Calculated properties

Q: What does HSE give for cubic perovskite rubidium calcium hydride ((001) biaxial strain, ε = +1.6%) (remark: doubtful)?
A: The electron band mass is 0.49 m0.

Task: estimate the HSE06+D3 result for gamma-GaSe (R3m).
Answer: electron band mass 0.15 m0
As measured, GaSe (phase not stated) has an electron mass of 0.17 m_e (in the basal plane, direct-gap conduction band minimum).